Computed values

P_{Si} in β-Si₃N₄ (1E20 defects/cm3 of charge -1, P shifted off its lattice site (interstitial-like, adjacent vacancy), no phonon scattering by carriers, direction-averaged) was studied in r2SCAN + T-matrix and Boltzmann transport (remark: this method missed its lab check on dopants that give free carriers; the defect's scattering is probably a little low; this method makes the pure crystal's conductivity far too high), where its lattice thermal conductivity at 300 K (free paths limited by boundaries to 20 nm) equals 18.1 W/(m K), its lattice thermal conductivity at 300 K (free paths limited by boundaries to 100 nm) equals 37.1 W/(m K) and its lattice thermal conductivity at 300 K (free paths limited by boundaries to 1000 nm) equals 72.6 W/(m K).
An O atom (neighbours Zn at 2.01 Å (which has 3 O), In at 2.07 Å (5 O), In at 2.08 Å (5 O); 3.13 Å from the defect) at an O vacancy holding one H (charge -1; as H on metal; the missing O was bonded to 1 Ga and 3 Zn; nearest metals Ga at 1.7 Å, Zn at 2.0 Å, Zn at 2.7 Å, Zn at 3.1 Å and Zn at 3.2 Å) in amorphous In-Ga-Zn oxide (In:Ga:Zn = 1:3:6) was studied in LAK ΔSCF on r2SCAN geometries (remark: not checked against measurements; a learned potential made the glass; it may ionize in a larger cell; metals trap two of the electrons, and in HSE06 such forms are almost never as stable as charge +1; without the cell's charged background, about 0.2 eV higher per unit of positive charge), where its core-level O 1s binding-energy shift (relative to its element's mean in the defect-free film) equals -1.03 eV.
wurtzite GaN doped with 33.3% Sc on the cation sites ((0001) layer under equibiaxial strain of -3%, one Ga₃₂Sc₁₆N₄₈ special quasi-random cell, domain-wall-free polarity inversion through the h-BN-like layered structure) was studied in r²SCAN, where its spontaneous polarization (half the charge switched along c) equals 131.1 μC/cm².
gaseous VOBr (name: bromooxovanadium) was studied in CCSD(T)//ωB97X-D3(BJ) (remark: not checked against measurements), where its vertical ionization energy equals 9.08 eV, its adiabatic ionization energy equals 8.60 eV, its vertical electron affinity equals 1.64 eV, its adiabatic electron affinity equals 1.80 eV and its anion vertical detachment energy equals 1.86 eV.
Within HSE06 on r2SCAN geometries, an O atom (bonded to 2 In and 1 Zn; 2.90 Å from the defect) at interstitial H (charge -1; as a hydroxyl; nearest metals In at 2.5 Å, Zn at 2.6 Å, In at 2.6 Å, Ga at 2.8 Å and Zn at 2.8 Å) in amorphous InGaZnO4 (cooled at 3 K/ps) (remark: such values missed their lab check; a learned potential made the glass; it may ionize in a larger cell; metals trap two of the electrons, and in HSE06 such forms are almost never as stable as charge +1) is found to have a quadrupole coupling C_Q of ¹⁷O of 4.74 MHz.
Within r2SCAN+rVV10, Y-doped polar orthorhombic Hf₀.₅Zr₀.₅O₂ (Pca2₁) with Y on 6.25% of cation sites and charge-compensating vacancies on 1.56% of O sites ((111) film, biaxial strain ε = -2%, one quasi-random cation arrangement in a Hf₁₅Zr₁₅Y₂O₆₃ cell) (remark: not checked against measurements) is found to have a computed band gap (counting any defect levels) of 3.77 eV.
In (space group I4/mmm) (body-centred tetragonal structure, in tension along [001], other stresses relaxed) was studied in r²SCAN (remark: in r2SCAN the structure is unstable, or nearly so, even before it's strained), where its transverse strain (perpendicular to the load and to [100], at 1% tensile strain) equals -0.4 %, its transverse strain (perpendicular to the load and to [100], at 2.5% tensile strain) equals -1.0 %, its transverse strain (perpendicular to the load and to [100], at 5% tensile strain) equals -1.9 %, its transverse strain (perpendicular to the load and to [100], at 7.5% tensile strain) equals -2.7 %, its transverse strain (perpendicular to the load and to [100], at 10% tensile strain) equals -3.4 % and its transverse strain (perpendicular to the load and to [100], at 12.5% tensile strain) equals -4.0 %.
an isolated CO molecule on unsupported graphene with a V6 pore (one hexagon removed) lined by 6 O atoms in place of C was studied in RPBE-D3(0) on r2SCAN+rVV10 geometries (remark: r2SCAN+rVV10 missed its lab check on the few such cases measured; partly strain, at r2SCAN+rVV10's lattice constant), where its energy relative to the free gas (at the transition state for passing through) equals 0.172 eV and its barrier to pass through the sheet from its physisorption well equals 0.313 eV.
Within r2SCAN-D4//ωB97X-D3(BJ), the dissociative attachment process e + GeH₃ → H⁻ + GeH₂ in the gas phase (remark: not checked against measurements) is found to have a thermochemical threshold energy at 0 K of 1.93 eV.
gaseous LaO (name: lanthanum monoxide) was studied in ωB97M-V//ωB97X-D3(BJ), where its La 6s share of the orbital emptied by vertical ionization equals 85 %, its share of the orbital emptied by vertical ionization that lies outside the free atoms' occupied shells equals 12 % and its root-mean-square radius of the orbital emptied by vertical ionization equals 2.5 Å.
the gas-phase dissociative ionization e⁻ + Hacnac → CH3NHC(CH3)CHCO + CH3⁺ + 2 e⁻ (parent molecule: 4-methylamino-3-penten-2-one) was studied in B2GP-PLYP-D3(BJ)//ωB97X-D3(BJ) (remark: this method's mean absolute error is over its lab check's limit), where its thermochemical threshold energy at 0 K equals 13.34 eV.
Within r2SCAN+rVV10, bis(ethylcyclopentadienyl)ruthenium adsorbed on a full inhibitor layer of acetic acid (bound by AcOH + OH* → C2H3O2* + H2O; 5.6 per nm²), less one molecule per cell, on Cu₂O(100) with 5.6 bridging OH per 100 Å² (model for the native oxide on copper) (1.43 nm² supercell) (remark: not checked against measurements) is found to have a molecular adsorption energy (negative if bound) of -0.74 eV.